Formula	Symmetry	System	Method	Remark	Surface energy [J/m²]
B1 AlN	-	(110) face, 5.7-Å-thick slab	PET-OMat-S (machine-learned potential)	-	2.89
Cu3AgO2	R-3m	(0001) face, 12.3-Å-thick slab	DFT-PBE	-	0.17
NiCoGeSi	Pmn21	(010) face, 5.3-Å-thick slab	SevenNet-0 (machine-learned potential)	-	1.56
MnRbBr3	P63/mmc	(10-10) face, 6.6-Å-thick slab	PET-OMat-S (machine-learned potential)	-	0.05
Ag3As	P63/mmc	(0001) face, 7.2-Å-thick slab	DFT-r2SCAN	doubtful: it includes the strain energy of another functional's geometry	0.72
TaP	P-6m2	(11-20) face, 11.5-Å-thick slab	DFT-r2SCAN	doubtful: it includes the strain energy of another functional's geometry	2.73
RbO3Br	R3m	(11-20) surface, 6.1 Å film	r2SCAN+D3(BJ)-ATM	-	0.28
In3Mg	I4/mmm	(100) face, 9.2-Å-thick slab	PET-OMat-S (machine-learned potential)	-	0.41
GaInAsBi	R3m	(11-20) face, 4.5-Å-thick slab	PET-MAD-S 1.6 (machine-learned potential)	-	0.39
SnSc2O5	Cmcm	(001) face, 15.7-Å-thick slab	PET-MAD-S 1.6 (machine-learned potential)	-	1.53
ordered Cd0.4Zn0.6S0.6Se0.4	R3m	(11-20) face, 6.0-Å-thick slab	revTPSS	doubtful: it includes the strain energy of another functional's geometry	0.34
TlNi2S2	I4/mmm	(100) face, 7.4-Å-thick slab	DFT-PBEsol	-	0.52
alpha-MoB2	P6/mmm	(11-20) surface, 10.6 Å film	DFT-r2SCAN	-	2.23
VTaO5	Pmn21	(100) face, 3.8-Å-thick slab	DFT-PBE	-	0.45
YCu2	Imma	(100) surface, 6.4 Å film	DFT (LDA)	doubtful: it includes the strain energy of another functional's geometry	1.60
ordered AlP0.2As0.6Sb0.2	Imm2	(010) face, 6.1-Å-thick slab	MACE-MPA-0 (machine-learned potential)	doubtful: the cell's symmetry or starting geometry may have kept it from a lower structure	0.61